- bixbyite-type Y2O3(111) prehydroxylated with 3.1 OH/nm² in bridge sites, after uptake of 2.1 HF/nm², 1.94 nm² cell: r2SCAN+rVV10 avg. Bader partial charge prior to modification, surface O binding 1 added H -1.46 e, mean QTAIM (Bader) atomic charge of surface O in the modified surface, 1 added H attached -1.35 e, average backbond length to Y before the modification for surface O bound to 1 of the added H (intact backbonds only) 2.212 Å, post-modification average O–Y back-bond distance (unbroken bonds) at surface O sites with 1 added H 2.494 Å
- Cl-adsorbed InP(110) (θ = 4.1 Cl/nm², initially adsorbate-free surface), removal of one surface atom as InCl3(g), 1.47 nm² cell: RPBE//r2SCAN+rVV10 (remark: not checked against measurements; a rebuilt layer, which a real surface needn't reach; an upper bound) energy cost of removal at the easiest site found, with any ligands abstracted from the surface 2.49 eV